DFT results

When the (100) tetragonal SnCaS2 surface [P4/nmm] (8.1 Å slab) is calculated with HSE06, the mean NN distance is 2.643 Å, the film thickness (nucleus to nucleus) is 7.986 Å and the shortest nearest-neighbor distance is 2.537 Å.
We ran PBEsol on the (10-10) hexagonal Sn2RuLa6 surface [P-62m] (7.3 Å slab) and found that its average DOS within approximately ±0.2 eV of the Fermi level is 1.223 states/eV per atom.
When orthorhombic Ni2SrSi [Pmmn] is calculated with r2SCAN, the average DOS within approximately ±0.2 eV of the Fermi level is 0.361 states/eV per atom.
When Mg substituting for In in AuIn2 [Fm-3m] (1 in 16) is calculated with PBEsol (remark: doubtful), the average DOS within approximately ±0.4 eV of the Fermi level is 0.314 states/eV per atom.